First-principles data

With DFT-PBEsol, we obtain for tetragonal InNiY2 (P4/mmm, No. 123) a DOS within ~0.2 eV of EF of 0.675 states/eV per atom, a VRH shear modulus G of 34.35 GPa, an aggregate Young's modulus Y (VRH) of 89.35 GPa, an elastic stiffness c11 of 126.3 GPa, an elastic stiffness c12 of 40.11 GPa and an elastic stiffness c13 of 58.64 GPa.